DFT results

Task: estimate the revTPSS result for orthorhombic AgAu2 [Cmcm] (remark: doubtful: it includes the strain energy of another functional's geometry).
Answer: formation energy -0.02 eV/atom

Task: estimate the SevenNet-l3i5 (machine-learned potential) result for rhombohedral Y2LuScO6 [R3] (ordering with R3 symmetry, 54% of pairs unlike).
Answer: total energy minus that of the R3 configuration in which 100% of pairs are unlike 4.916 meV atom⁻¹